Compound, Case, Theory, Remark, Result
clean Ru(0001) surface, "gain peak (mostly the rock of CH3 bonded to N; the higher in wavenumber of 2 such) in the infrared difference spectrum (after less before, reacting groups only, field normal to the surface, 20 cm-1 line width) of the step Ti(NMe2)4 → Ti(NMe2)3* + NMe2*, 1.0 nm² supercell", r2SCAN+rVV10, such values missed their lab check in r2SCAN+rVV10; the product may have lower forms, ν̃_harm 1265 cm^-1
α-cristobalite SiO2(101) surface with 4.9 single silanol groups per nm², "band of the bend of CH bonded to two C and Hf (mixed with the bend of OH bonded to Si; skeletal bend at CH bonded to two C and Hf; the 5th highest in wavenumber of 5 such; 9 modes per cell) at the reacting site after the step O-Hf(C5H5)2Cl* + H2O → O-Hf(C5H5)2(OH)* + HCl (earlier: HfCp2Cl2 binds at O-H and loses Cl as HCl), 1.6 nm² supercell", rev-vdW-DF2, such values missed their lab check in r2SCAN+rVV10; the product may have lower forms, ω_harm (intensity-weighted mean) 815 cm^-1
clean Ir(111) surface, "band of the symmetric Mo-F stretch of F bonded to Mo (one mode per cell) at the reacting site after the step MoF6 → MoF5* + F*, 1.0 nm² supercell", r2SCAN+rVV10, such values missed their lab check in r2SCAN+rVV10; the product may have lower forms, ν̃_harm 663 cm^-1
bare Mo(110), "gain peak (mostly the N-H stretch of NH bonded to three Mo) in the infrared difference spectrum (after less before, reacting groups only, field normal to the surface, 20 cm-1 line width) of the step NH2* → NH* + H* (earlier: NH2 is adsorbed alone), 1.1 nm² cell", r2SCAN+rVV10, such values missed their lab check in r2SCAN+rVV10; the product may have lower forms, ν̃_harm 3451 cm^-1
amorphous InGaZnO4 with 6.9 OH/nm², "band of the O-H stretch of hydrogen-bonded OH bonded to two Zn (one mode per cell) at the reacting site after the step O-SiH3* + H2O → O-SiH2(OH)* + H2 (earlier: SiH3(NiPr2) binds at O-H and loses NiPr2 as HNiPr2), 1.2 nm² supercell", r2SCAN+rVV10, "such values missed their lab check in r2SCAN+rVV10; one small patch, and a learned potential made the glass; the product may have lower forms", ν̃_harm 3646 cm^-1; ν̃_harm with H replaced by ²H 2655 cm^-1
"hydroxylated α-Al2O3(0001), with 15.3 bridging OH per nm²", "band of the bend of CH bonded to two C and Ru (mixed with the skeletal bend at CH bonded to two C and Ru; the 5th highest in wavenumber of 7 such; 3 modes per cell) at the reacting site after the step Ru(chd)(CO)3 → Ru(chd)(CO)2* + CO (chd = 1,3-cyclohexadiene), 1.4 nm² cell", PBEsol, such values missed their lab check in r2SCAN+rVV10; the product may have lower forms, ω_harm (intensity-weighted mean) 987 cm^-1
"hydroxylated monoclinic HfO2(-111), with 2.3 terminal OH and 2.3 bridging OH per nm²", "band of the Hf-O stretch of OH bonded to Hf and Ru (one mode per cell) at the reacting site after the step O-H* + Ru(EtCp)(dmpd) → O-Ru(EtCp)* + Hdmpd (dmpd = 2,4-dimethylpentadienyl), 1.3 nm² cell", rev-vdW-DF2, such values missed their lab check in r2SCAN+rVV10; the product may have lower forms, ν̃_harm 506 cm^-1
"Si(100)-(2×1), with one H on each dimer atom", "band of the C-H stretch of CH bonded to two C (2 modes per cell) at the reacting site after the step Si-H* + Ir(acac)3 → Si-Ir(acac)2* + Hacac, 1.2 nm² cell", PBEsol, the product may have lower forms, ω_harm (intensity-weighted mean) 3106 cm^-1